Calculated properties

Q: What does r²SCAN+rVV10 give for the ligand transfer F* + Si(CH3)3(NMe2) → NMe2* + SiF(CH3)3, which hands NMe2 to a top Zr atom (originally bonded to 6 F) on β-ZrF4 (100) surface (1.54 nm^2 surface supercell)?
A: The interatomic N-Zr distance in the activated complex (bond made by the reaction) is 2.14 Å, the interatomic Si-F distance in the activated complex (bond made by the reaction) is 1.86 Å, the Si-N separation at the saddle point (bond broken in the reaction) is 2.40 Å, the F-Zr separation at the saddle point (bond broken in the reaction) is 2.12 Å and the lower-bound estimate of the imaginary harmonic frequency at the transition state is 159 cm⁻¹.

Task: estimate the r²SCAN+rVV10 result for the ligand transfer F* + Ga(NMe2)3 → NMe2* + GaF(NMe2)2, which hands NMe2 to a top Zr atom (originally bonded to 5 F and 3 O) on ZrO2(-111) (monoclinic, fluorinated surface, 18.0 F/nm²) (1.33 nm^2 surface supercell) (remark: the starting site has a lower form; the surface is metastable, as it has a lower form).
Answer: interatomic N-Zr distance in the activated complex (bond made by the reaction) 2.05 Å, interatomic Ga-F distance in the activated complex (bond made by the reaction) 1.89 Å, Ga-N separation at the saddle point (bond broken in the reaction) 2.83 Å, F-Zr separation at the saddle point (bond broken in the reaction) 2.11 Å and lower-bound estimate of the imaginary harmonic frequency at the transition state 67 cm⁻¹